Calculated properties

formula, space group, theory, result
monoclinic Na(H₂S)(SeH), No. 12, r²SCAN+rVV10, electron mass 5° off the c-axis 0.40 m_0; electron effective mass m* along a direction tilted 5° from the reciprocal axis a* 0.47 m_0; effective mass of electrons along the crystallographic b axis 0.49 m_0
tetragonal Rb₂KMn₂F₇, No. 139, r²SCAN+U, energy above the convex hull 6 meV atom⁻¹; crystallographic density Dx 3.81 g cm⁻³
tetragonal SrCuMg₃₀O₃₂, No. 123, r²SCAN+U, nearest-neighbour Mg–O distance 1.94 Å; nearest-neighbour Cu–O distance 2.06 Å; nearest-neighbour Sr–O distance 2.30 Å
SrCu2(SeO3)2Cl2, P21, r²SCAN, bulk/shear modulus ratio 1.91; longitudinal acoustic velocity 4.27 km s⁻¹; S-wave velocity VS 2.37 km s⁻¹; vm 2.64 km s⁻¹; T_Debye 312 K; lower limit of lattice thermal conductivity 0.79 W/m·K
monoclinic GaAs₃O₉, No. 9, r²SCAN, 4s-projected electron count per Ga site in the occupied bands 0.5; centroid of the occupied Ga 4s PDOS (E_VBM = 0) -6.72 eV; 4p-projected electron count per Ga site in the occupied bands 0.8; centroid of the occupied Ga 4p PDOS (E_VBM = 0) -4.50 eV; 4s-projected electron count per As site in the occupied bands 0.5; centroid of the occupied As 4s PDOS (E_VBM = 0) -9.05 eV
Y3InS6, Pnnm, r²SCAN, mean Bader charge on yttrium atoms 2.03 e; mean Bader charge on indium atoms 1.44 e; mean Bader charge on sulfur atoms -1.26 e
monoclinic NaTl₅Br₆, No. 12, r²SCAN+rVV10, calculated minimum direct energy gap 2.67 eV; calculated band gap with SOC 2.39 eV
orthorhombic La₂Al₂Sn, No. 63, r²SCAN, main component Vzz of the EFG tensor at Sn -6.65 ×10²¹ V/m²; (Vxx − Vyy)/Vzz at the Sn site 0.22
rhombohedral RbLi₂PuBr₆, No. 146, r²SCAN+rVV10, splitting between the top valence band and the next same-spin band 0.12 eV; absolute VBM↑–VBM↓ separation 1.47 eV
cubic NiRhPdGa, No. 216, r²SCAN, nearest-neighbour Ni–Pd distance 2.58 Å; nearest-neighbour Ni–Rh distance 2.58 Å; nearest-neighbour Rh–Ga distance 2.58 Å
trigonal KInVCl₆, No. 163, r²SCAN+U+rVV10, formation energy per atom -1.67 eV/atom
PbCl2-type CaF₂, -, r²SCAN, C44 16.2 GPa; C55 39.4 GPa; C66 49.5 GPa
orthorhombic NaAgMgF₄, No. 74, r²SCAN shifted to the HSE06 gap, n∞ 1.46; electronic dielectric constant 2.12; RI at 589 nm 1.47; birefringence in the long-wavelength limit 0.012; optical birefringence at 589 nm 0.013; constringence 57
monoclinic CsCoCrCl₆, No. 5, r²SCAN+U+rVV10 shifted to the HSE06 gap, "refractive index n in the crystallographic c direction at λ = 589 nm 1.78; refractive index along the a axis at 589 nm 1.80; n (E ∥ b, λ = 589 nm) 1.80"
(H3O)2C2O2N8, C2/m, r²SCAN+rVV10, calculated minimum direct energy gap 3.30 eV
orthorhombic CsK₂InBi₂, No. 72, r²SCAN+rVV10, 5p-projected electron count per Cs site in the occupied bands 6.0; centroid of the occupied Cs 5p PDOS (E_VBM = 0) -9.94 eV; 3p-projected electron count per K site in the occupied bands 6.0; centroid of the occupied K 3p PDOS (E_VBM = 0) -14.89 eV; 5s-projected electron count per In site in the occupied bands 1.2; centroid of the occupied In 5s PDOS (E_VBM = 0) -4.99 eV